{"formula": "ZnSr2TeO6", "sg": "#12", "xc": "r2SCAN", "ρ [g cm⁻³]": 6.13, "ΔE vs. competing phases [meV atom⁻¹]": 6, "atomization energy per atom [eV/atom]": 4.67}